1. TiZrTaSe6, sheet: PBE (remark: doubtful) density of states within about 0.2 eV of the Fermi level 0.465 states/eV per atom
2. Ag5InSnSb [Pmm2], +1.5% biaxial strain in the (001) plane: PBE density of states within about 0.2 eV of the Fermi level 0.289 states/eV per atom